r²SCAN+rVV10 gives Al5CoIrTa (space group P2, No. 3) (P2 atomic arrangement) a ΔHf of -0.35 eV per atom.
vdW-DF-cx gives Al3AuZr2 (space group R-3m, No. 166) a DOS within ~0.2 eV of EF of 0.729 states/eV per atom.
DFT-r2SCAN gives Pt3HgIn2 (space group P4/mmm) (+4.5% biaxial strain in the (001) plane) a unit-cell edge length a of 3.200 Å, a cell parameter along the c axis of 10.45 Å, a density of 15.75 g/cm3, an average nearest-neighbor distance ⟨dNN⟩ of 2.821 Å, a minimum distance from Pt to its nearest neighbors of 2.786 Å and a longest Pt bond length in the first coordination shell of 3.200 Å.
MACE-MPA-0 (machine-learned potential) gives O12TaYb6 (space group R-3, No. 148) (remark: doubtful: this method may have relaxed the cell to another structure than the given one; without LO-TO splitting) a highest-frequency Γ mode without LO–TO splitting of 744 1/cm.
DFT-PBEsol gives CdGa2Ti (space group P4/mmm, No. 123) a DOS within ~0.2 eV of EF of 0.351 states/eV per atom, an average vF of 6.068 10⁵ m/s, an isotropic shear modulus μ (Hill approximation) of 54.40 GPa, a Young's modulus E in the Hill approximation of 139.2 GPa, an elastic modulus C11 of 172.2 GPa and an elastic modulus C12 of 73.12 GPa.
As measured, unstrained VAu4 (I4/m) has a saturation moment per atom of 0.2 μB (0 K, approximate value, ordered alloy). DFT-PBEsol gives VAu4 (space group C2/m) (-0.8% biaxial strain in the (001) plane) a magnetization M of 0.00 μ_B/atom.
DFT-PBEsol predicts that TiAu2Zn (space group P4/mmm) (on the lattice of TiAu2Al) has a DOS within ~0.2 eV of EF of 0.675 states/eV per atom, an average vF of 4.872 10⁵ m/s, a spin polarization near EF of 14.20 % and a largest local magnetic moment (spin contribution) of 0.661 μB.
vdW-DF3-opt2 gives Pt5Pd7 (space group Cm) a DOS within ~0.4 eV of EF of 1.609 states/eV per atom.